Computed values

At the DD-PBE0 on HSE06 geometries level, the Sb_Si–N_i complex in diamond cubic elemental silicon (Fd-3m) (charge +1, spin 1/2, about Cs symmetry, nucleus: Si with 1 N at 1.77 Å and 3 Si at 2.33 to 2.44 Å, 3.04 Å from the atom with the most spin) (remark: sensitive to the k-mesh; the isotropic part lacks core polarization) shows an isotropic ²⁹Si hyperfine coupling a of -53.7 MHz and an axial ²⁹Si hyperfine coupling b (A∥ = a + 2b) of -1.78 MHz.
At the PBEsol on HSE06 geometries level, the C_O–Cu_i complex in alpha-quartz silicon(IV) oxide (P3_221) (charge +1, spin 1, about C1 symmetry, nucleus: Si with 3 O at 1.60 to 1.68 Å and 1 C at 1.79 Å, 1.79 Å from the atom with the most spin) (remark: the ground state is unsure; the isotropic part lacks core polarization) shows an isotropic ²⁹Si hyperfine coupling a of 18.2 MHz and an axial ²⁹Si hyperfine coupling b (A∥ = a + 2b) of -0.96 MHz.
According to DD-PBE0 on HSE06 geometries, the point defect Sb_N in beta-trisilicon tetranitride (charge +1, spin 1/2, on the N site with 3 Si at a mean 1.74 Å, about Cs symmetry, nucleus: Si with 4 N at 1.70 to 1.84 Å, 4.99 Å from the atom with the most spin) (remark: this charge is never the stable one; the isotropic part lacks core polarization) has an isotropic ²⁹Si hyperfine coupling a of -12.1 MHz and an axial ²⁹Si hyperfine coupling b (A∥ = a + 2b) of -0.95 MHz.
According to hybrid DFT (HSE06), a vacancy of Si next to interstitial H in 3C-SiC (F-43m) (3C polytype, charge 0, spin 3/2, about C3v symmetry, nucleus: Si with 4 C at 1.85 to 1.90 Å, 1.85 Å from the atom with the most spin, mean of 3 alike) (remark: a state with opposed spins is lower; not HSE06's ground state; the isotropic part lacks core polarization) has an isotropic ²⁹Si hyperfine coupling a of 11.0 MHz and an axial ²⁹Si hyperfine coupling b (A∥ = a + 2b) of 0.14 MHz.